## zinc-blende AlSb (110)/tetragonal CdSnAs2 (110) interface
r2SCAN+rVV10 results
remark: not checked against measurements
hole barrier from AlSb into CdSnAs2: 0.23 eV
electron barrier from CdSnAs2 into AlSb: 1.48 eV

## spinel MgSc2S4 (110)/rhombohedral LaAlO3 (11-20) interface
r2SCAN+rVV10 with HSE06 band edges results
hole barrier from MgSc2S4 into LaAlO3: 1.70 eV
electron barrier from LaAlO3 into MgSc2S4: -0.94 eV

## Fm-3m BaSe(100) on R-3m KPrTe2(10-14)
r2SCAN+rVV10 with HSE06 band edges results
remark: 4f levels left out
hole barrier from BaSe into KPrTe2: -1.11 eV
electron barrier from KPrTe2 into BaSe: -0.05 eV

## F-43m ZnTe(110) on Fm-3m BaS(100)
r2SCAN+rVV10 with HSE06 band edges results
hole barrier from ZnTe into BaS: 0.88 eV
electron barrier from BaS into ZnTe: -0.15 eV

## α-GaGeTe (0001)/tetragonal Zn3P2 (101) interface
r2SCAN+rVV10 with HSE06 band edges results
hole barrier from GaGeTe into Zn3P2: -0.49 eV
electron barrier from Zn3P2 into GaGeTe: -0.85 eV

## monoclinic Ba3As14 (010)/tetragonal InGaAs2 (112) [zincblende (110)] interface
r2SCAN+rVV10 with HSE06 band edges results
hole barrier from Ba3As14 into InGaAs2: -0.94 eV
electron barrier from InGaAs2 into Ba3As14: 0.26 eV

## cubic AlP (100)/tetragonal Cu2WS4 (001) interface
r2SCAN+rVV10 with HSE06 band edges results
hole barrier from AlP into Cu2WS4: 1.50 eV
electron barrier from Cu2WS4 into AlP: 1.46 eV

## monoclinic Ba3P14 (010)/orthorhombic Ca2SnO4 (101) interface
r2SCAN+rVV10 with HSE06 band edges results
hole barrier from Ba3P14 into Ca2SnO4: 1.73 eV
electron barrier from Ca2SnO4 into Ba3P14: -0.31 eV

## tetragonal HfO2 (101)/rhombohedral RbHoO2 (0001) interface
r2SCAN+rVV10 with HSE06 band edges results
remark: 4f levels left out
hole barrier from HfO2 into RbHoO2: -4.79 eV
electron barrier from RbHoO2 into HfO2: -3.55 eV

## hexagonal perovskite Ba5Ta4O15 (0001)/hexagonal MoS2 (0001) interface
r2SCAN+rVV10 with HSE06 band edges results
hole barrier from Ba5Ta4O15 into MoS2: 0.19 eV
electron barrier from MoS2 into Ba5Ta4O15: 3.09 eV

## cubic SiC2N4 (111)/trigonal Tm2O2S (0001) interface
r2SCAN+rVV10 with HSE06 band edges results
remark: 4f levels left out
hole barrier from SiC2N4 into Tm2O2S: -0.42 eV
electron barrier from Tm2O2S into SiC2N4: 1.01 eV

## tetragonal CdZnTe2 (001) [zincblende (100)]/pyrite-type RuSe2 (100) interface
r2SCAN+rVV10 with HSE06 band edges results
hole barrier from CdZnTe2 into RuSe2: 0.36 eV
electron barrier from RuSe2 into CdZnTe2: 0.67 eV